Simulation summary

PBEsol on r2SCAN+rVV10 geometries predicts that a free-standing ZrO$_{2}$ slab (parent phase: monoclinic P21/c, orientation: (001), cation layers: 6) (p(2×1), clean surfaces, 2 substitutional Al at Zr sites with 1 O vacancy per 54 Å² cell, dopants in the middle of the film) (remark: not checked against measurements; the doped film is only metastable) has an E$_{sol}$(Al) w.r.t. α-Al₂O₃ and monoclinic ZrO$_{2}$ of 1.115 eV per Al and a magnitude of the change in the vacuum-level step ΔE$_{vac}$ due to doping of 0.00 eV.

PBEsol on r2SCAN+rVV10 geometries predicts that a free-standing HfO$_{2}$ slab (parent phase: polar orthorhombic Pca21, orientation: (111), cation layers: 6) (polar axis [001], 1×2 slab with 2 OH⁻ added to the positively poled face and 2 H⁺ to the negatively poled face, 2 Hf replaced by Al and 1 O removed per 90 Å² cell, Al in the outermost cation layer of the positively poled face) (remark: not checked against measurements; includes a lasting rearrangement of the host) has an E$_{sol}$(Al) w.r.t. α-Al₂O₃ and monoclinic HfO$_{2}$ of 0.295 eV per Al.